Simulation summary

Experimentally, WSi2 (I4/mmm) has a formation enthalpy of -91.8 kJ/mol. WSi₂ (tungsten silicide) in Fm3̄m was studied in DFT (PBEsol), where its enthalpy of formation equals 0.47 eV/atom.
An isolated sheet of WSTe (biaxially strained in plane by +1%) was studied in DFT (r2SCAN) (remark: doubtful), where its electron affinity equals 3.30 eV.